{"compound": "monoclinic PbGeBr4", "space_group": "C2/m", "method": "DFT-PBE", "computed direct band gap [eV]": 2.283}
{"compound": "monoclinic TaNbO5 (tantalum niobium oxide)", "space_group": "P2_1/m", "system": "ε_[010] = +2.4%, uniaxial", "method": "GLLB-SC", "computed direct band gap [eV]": 4.018}